First-principles data

r2SCAN+rVV10 run on SrCaAg2As2 (P-3m1), (11-20) facet, 4.5-Å-thick slab finished: conduction band minimum below the vacuum level = 3.22 eV
r²SCAN run on BaAu2Si (I41/amd), (110) facet, 3.8-Å-thick slab finished: conduction band minimum below the vacuum level = 3.22 eV
HSE run on CoVO4 (Cmcm), (110) surface, 13.5 Å film (remark: doubtful) finished: conduction band minimum below the vacuum level = 4.27 eV
HISS run on Rb2NiS2 (Immm), (010) facet, 10.7-Å-thick slab finished: conduction band minimum below the vacuum level = 3.00 eV
LDA run on lithium stannate (Cmc21), (100) facet, 5.0-Å-thick slab finished: conduction band minimum below the vacuum level = 4.09 eV
r2SCAN+D3(BJ)-ATM run on AlB2N3, O substituting for N in a sheet, 16.7% O (remark: doubtful) finished: conduction band minimum below the vacuum level = 2.66 eV
HISS+SOC run on Cu2HgGeS3Te (Cm), (010) facet, 11.9-Å-thick slab finished: conduction band minimum below the vacuum level = 4.45 eV
vdW-DF run on ZrSSe (P2/m), sheet, 4 layers finished: conduction band minimum below the vacuum level = 5.36 eV